Computed values

[GFN1-xTB (tight binding)] Ga2Al2BAs5 (R3m), (10-10) biaxial strain, ε∥ = +1.5%, ε⊥ = 0: E_strained − E_unstrained = 4.838 meV per atom, average in-plane stress (tensile positive) = 2.381 GPa
[GGA-PBEsol] β-copper tetraiodomercurate, uniaxially strained by -1.5% along [001]: E_strained − E_unstrained = 0.353 meV per atom, tension-positive uniaxial stress = -0.238 GPa